Calculated properties

| Crystal | Symmetry | Case | Method | Remark | Result |
|---|---|---|---|---|---|
| c-In2O3 | - | Si at the O position (Si_O), charge +4, Si relaxed off the site, like an interstitial beside a vacancy, no free-carrier scattering, 1e20 defects/cm³ | HSE06 (partly with r2SCAN force constants) + T-matrix and Boltzmann transport | the same calculation in r2SCAN missed its lab check on dopants that give free carriers; the defect's scattering is probably a little low | mean inverse phonon lifetime at 0.5 THz from defect-induced force-constant changes alone 1.3 ns⁻¹; mean inverse phonon lifetime at 1 THz from defect-induced force-constant changes alone 30 ns⁻¹; mean inverse phonon lifetime at 1.5 THz from defect-induced force-constant changes alone 290 ns⁻¹; mean inverse phonon lifetime at 2 THz from defect-induced force-constant changes alone 290 ns⁻¹; mean inverse phonon lifetime at 3 THz from defect-induced force-constant changes alone 220 ns⁻¹; mean inverse phonon lifetime at 4 THz from defect-induced force-constant changes alone 190 ns⁻¹ |
| H2O2-mediated cleavage of the Ti–N bond in aqueous solution (O–O bond preserved, oxidised titanium nitride surface modelled as a TiF3-NHTi(OH)3 cluster) | - | 3 further explicit waters, etchant at 1 mol/L, a path on which the metal first binds the new group | ωB97M-V/SMD//B3LYP-D4 | this method missed its lab check; includes the metal's uptake of water; the metal may hold too few waters; forms with a further bridge, which can be much lower, were left out | ΔE_elec of the reactant complex vs. separated reactants -166.8 kJ/mol; electronic energy ΔE of the first TS (formation of the titanium-oxygen bond) with the isolated reactants as zero -135.6 kJ/mol; electronic energy ΔE of intermediate 1 (bond unbroken, new ligand other than H₂O on the metal centre) with respect to the free reactants -153.2 kJ/mol; second-step (H transfer) transition-state electronic energy relative to the reactants at infinite separation -147.3 kJ/mol; relative electronic energy of intermediate 2 with the bond uncleaved and a new ligand other than water at the metal center (separated reactants = 0) -169.4 kJ/mol; electronic energy of TS3 (H transfer) relative to the separated reactants -160.7 kJ/mol |
| Cu | Fm-3m | cleavage through a sheet of Cr on Cu sites in the (100) plane, 3.92 Cr per nm² or 1 per 4 primitive cells of the plane, neutral cell, cut between atomic planes 1.79 Å apart | r2SCAN+rVV10 on r2SCAN geometries | the same calculation in r2SCAN missed its lab check | change in relaxed cleavage energy per chromium atom (energy of segregation from the crystal to the cleaved surface, negative means embrittlement) -0.16 eV; relative change in relaxed cleavage energy compared with the pristine crystal -2.5 % |
| a-InGaZnO4 (6.9 OH/nm²) | - | band of the O-H stretch of weakly hydrogen-bonded OH bonded to two Zn (one mode per cell) at the reacting site after the step O-H* + MoO2Cl2 → O-MoO2Cl* + HCl, 1.2 nm² cell | r2SCAN+rVV10 | such values missed their lab check in r2SCAN+rVV10; one small patch, and a learned potential made the glass; the product may have lower forms; rough for a hydrogen-bonded group | anharmonic wavenumber estimated from a Morse potential 3512 cm⁻¹ |
| amorphous SiO2 with 4.1 Si-CH3 per nm² | - | surface O atom (bonded to Si, and to N of the adsorbate; 1.6 Å below the adsorbate-free surface's top heavy atom) beside adsorbed atomic N, coverage 0.69 per nm² | PBEsol ΔSCF on r2SCAN+rVV10 geometries | its lab check passed, but had no case like this; one small patch, and a learned potential made the glass; at best metastable, as a reacted form is lower; a bond of the surface opens | O 1s BE (vs. E_vac of the adsorbate-free surface, one-point calibration to experiment) 537.99 eV; E_B(O 1s) − E_B(substrate O 1s) 0.68 eV |
| wurtzite ZnO(10-10) bearing 11.9 F per nm² after fluorination | - | C atom (in C5HF6O2; bonded to H and 2 C) of reacted hexafluoroacetylacetone (enol) (split into C5HF6O2 (on Zn) and H (on O)), coverage 0.75 per nm² | PBEsol ΔSCF on r2SCAN+rVV10 geometries | not checked against measurements; the surface is metastable, as it has a lower form; other products may be lower | C 1s core-level shift (CLS) referenced to C bonded to H and 2 C atoms in gas-phase hexafluoroacetylacetone (Hhfac) -0.84 eV |
| 2H-AlN | - | Zn-Ge pair (Zn_Al–Ge_Al), in its lowest form at each charge | DFT (r2SCAN) | the pair may not be bound; not checked against measurements | (2-/0) CTL above the VBM 4.56 eV; shift per unit pressure of the (0/-2) defect level measured from the valence band edge, E_T − E_V 29 meV/GPa; pressure coefficient of the depth of the (0/-2) charge transition level below the conduction band edge 13 meV/GPa |
| clean Ir(111) | - | band of the Ir-H stretch of IrH bonded to 9 Ir and Si (one mode per cell) at the reacting site after the step SiH3* → SiH2* + H* (earlier: SiH4 dissociates at its bond to H), 1.0 nm² cell | r2SCAN+rVV10 | one H had left the Si atom beforehand, which the equation doesn't show; the product may have lower forms | mean bond distance of the stretching bonds 1.603 Å; bond-projected interatomic force constant in Cartesian coordinates 14.9 eV/Å² |
| hexagonal La2O3 | P-3m1 | Hf on La's site next to a vacancy of O, charge -3, spin 1, on the O site with 4 La at a mean 2.39 Å, about Cs symmetry | PBEsol on HSE06 geometries | the ground state is unsure | net spin magnetization summed over all Hf sites 0.13 electrons; net spin magnetization summed over all La sites 1.30 electrons; net spin magnetization summed over all O sites 0.57 electrons |
| clean Ge(001)-2×1 | - | reaction GeH3SiH3(g) → GeH2SiH3* + H* (dissociative adsorption) at the two atoms of one dimer (bare Ge and bare Ge), 2.56 nm² cell | r2SCAN+rVV10 | this method missed its lab check on barriers | E_a (relative to the adsorbed state) 0.55 eV; apparent barrier referenced to separated reactants -0.06 eV; activation energy for the back reaction 1.87 eV; effective energy barrier (largest climb from any state to any later state on the path) 0.55 eV |
| Al–ligand bond cleavage on Al-terminated Ni2Al3(10-11) (Al(N(CH3)2)F* → AlF* + N(CH3)2*) | - | - | RPBE//rev-vdW-DF2 | this method puts whole depositions too far uphill | reaction energy with each species adsorbed separately -0.43 eV |
| BN | F-43m | Si on B's site next to a vacancy of B, charge -2, Cs symmetry, atom: the defect's Si, with 4 N as neighbours | RPBE at r2SCAN's lattice | - | highest single-atom vibrational wavenumber with all other atoms frozen 777 cm⁻¹ |